Calculated properties

bare amorphous InGaZnO4, surface Ga atom (bonded to 3 O, and to N of the adsorbate; 1.8 Å below the adsorbate-free surface's top heavy atom; one of 2 alike) beside the adsorbed product of the step Ta(NMe2)5 → Ta(NMe2)4* + NMe2*, coverage 0.86 per nm² by r²SCAN+rVV10 (remark: one small patch, and a learned potential made the glass; the product may have lower forms) → shortest bond length Ga-O 1.82 Å, longest bond length Ga-O 1.90 Å, bond length Ga-N (to the adsorbate) 1.94 Å
OH-terminated β-Ga2O3(010) with 5.8 terminal and 5.8 bridging hydroxyls per nm², surface Ga atom (bonded to 4 O, and to S of the adsorbate; 1.9 Å below the adsorbate-free surface's top heavy atom) beside the adsorbed product of the step OH* + EtSH → SEt* + H2O, surface concentration Γ = 0.73 nm⁻² by r²SCAN+rVV10 (remark: the product may have lower forms) → shortest bond length Ga-O 1.88 Å, longest bond length Ga-O 2.07 Å, bond length Ga-S (to the adsorbate) 2.29 Å